1. Ti3B4 [Immm]: r²SCAN spin polarisation of the current, negative for the minority spin 0.0 %, lowest plasma frequency of any direction 3.21 eV, highest plasma frequency of any direction 5.18 eV, mean product of resistivity and mean free path 14.2 10⁻¹⁶ Ω m², resistivity times mean free path, along the best axis 8.6 10⁻¹⁶ Ω m², resistivity times mean free path, along the worst axis 21.4 10⁻¹⁶ Ω m²